Simulation summary

r²SCAN gives an O atom (bonded to 2 Ga and 1 Zn; 2.39 Å from the defect) at interstitial H (charge -1; as a hydroxyl; nearest metals Zn at 2.5 Å, In at 2.8 Å, In at 2.8 Å, Ga at 3.0 Å and Ga at 3.1 Å) in amorphous In-Ga-Zn oxide (In:Ga:Zn = 4:1:1) (remark: such values missed their lab check; a learned potential made the glass; it may ionize in a larger cell; metals trap two of the electrons, and in HSE06 such forms are almost never as stable as charge +1; the sign means little, as η is near 1) a ¹⁷O quadrupole coupling C_Q (eQV_zz/h) of 4.80 MHz and an EFG tensor asymmetry of 0.91.

PBEsol predicts that w-GaN:Dy with Dy at 8.33% of cation sites (stress-free, one quasi-random Ga44Dy4N48 cell) (remark: not checked against measurements) has a c-axis longitudinal speed of sound under open-circuit conditions of 7.13 km/s.

HSE06-D3(BJ)//r²SCAN+rVV10 gives the reaction Mn* + 2 Cl* + NH3(g) → Mn vacancy + MnCl2(NH3)(g) at a top Mn atom (originally bonded to 5 Cl) on MnCl2(10-14) (1.58 nm² cell) (remark: not checked against measurements) an energy change of the overall reaction per etched atom of 1.95 eV.

rev-vdW-DF2 predicts that solid Ru(cod)(C7H7F) (C7H7F has SMILES Cc1ccc(F)cc1) (molecular crystal, space group P21/c, 4 formula units per primitive cell, an ordered model of a disordered crystal) (remark: this method missed its lab check on differences between like compounds; this functional's sublimation energies depend on the pseudopotentials) has an E_sub (no ZPE or thermal corrections) of 111.0 kJ mol⁻¹, an enthalpy of sublimation at 298 K, estimated as the static sublimation energy minus 2RT of 106.1 kJ mol⁻¹, an energy required to separate the crystal into isolated molecules frozen at their crystal geometry of 112.7 kJ mol⁻¹ and a molecular relaxation energy (gas-phase minimum minus isolated molecule at its crystal geometry) of -1.7 kJ mol⁻¹.

r²SCAN on r²SCAN+rVV10 geometries gives the reaction Si-CH3 + HBr → Si-Br + CH4 of one molecule with one Si-CH3 bond in organosilicate glass (SiCOH) with CH3/Si = 2/3 (Si27C18O45H54 model) (at one 1.85 Å bond picked as typical, with the attacked Si bonded to 3 O and 1 C, and the leaving C to 3 H and 1 Si at angles of 108°, 112° and 113° to the bond) (remark: not checked against measurements; the glass is a bond-switching model) a pre-reactive complex energy relative to the separated reactants (free molecule and empty glass) of -0.08 eV.

HSE06 gives δ′-NbN (r2SCAN structure) a Sharvin conductance per unit area through the (0001) plane of 0.287 ×10¹⁵ S/m², a Sharvin conductance per unit area through the (10-10) plane of 0.220 ×10¹⁵ S/m², a Sharvin conductance per unit area through the (11-20) plane of 0.225 ×10¹⁵ S/m² and a Sharvin conductance per unit area through the (10-11) plane of 0.241 ×10¹⁵ S/m².

r²SCAN+rVV10//rev-vdW-DF2 gives the reaction cyclo[CH2CH2CH2CHCHCH]* → chd* + H* on Si-terminated TiSi(210) (axes b < c < a) (chd: 1,3-cyclohexadiene) (remark: the same calculation in rev-vdW-DF2 missed its lab check) an intrinsic activation energy of the surface step, from the adsorbed reactant of 0.88 eV.

rev-vdW-DF2 on r²SCAN+rVV10 geometries predicts that one CO molecule in amorphous SiOCN with 11% H (modelled as Si40O40N18C10H14) (at one cell's lowest site, centred 3.09 Å from the nearest atom of the undisturbed glass, closest contact C to H 2.60 Å) (remark: not checked against measurements; the glass is a bond-switching model; for the intact gas, which may also react with the glass) has an insertion energy (from the gas phase, negative when bound) of -0.29 eV.

CCSD(T)-corrected RPA+rSE//r²SCAN+rVV10 gives AlMe2Cl adsorbed on α-cristobalite SiO2(101) with 4.9 Cl per nm² (coverage 0.61 per nm², intact) (remark: not checked against measurements; counts from the monomer, though the vapour can be largely dimers; at best metastable, as a reacted form is lower in r2SCAN+rVV10) a binding energy to the surface (negative if bound) of -0.46 eV.

DD-PBE0 on HSE06 geometries predicts that Ru_i in monoclinic HfO2 [P21/c, no. 14] (charge +1, spin 1/2, about Ci symmetry, nucleus: Hf with 7 O at 2.04 to 2.24 Å, 7.03 Å from the atom with the most spin, mean of 2 alike) has a spin density integrated over the atom's Voronoi cell of 0.000 electrons.

scalar-relativistic r²SCAN gives a two-atom system of uncharged Sr and W in free space (lowest electronic state found) an E_HOMO at R = 1.4 Å of -3.57 eV, an E_HOMO at R = 1.5 Å of -3.71 eV, an E_HOMO at R = 1.6 Å of -3.56 eV, an E_HOMO at R = 1.8 Å of -3.29 eV, an E_HOMO at R = 2 Å of -3.34 eV and an E_HOMO at R = 2.2 Å of -3.01 eV.

PBE0-D3(BJ) gives the gas-phase reaction Pd(iPrCp)2 → Pd(iPrCp) + iPrCp (remark: not checked against measurements; a ground state's spin is unsure) a BDE_298 of 248.1 kJ mol⁻¹ and an entropy of reaction at 298 K and 1 bar of 216 J/(mol K).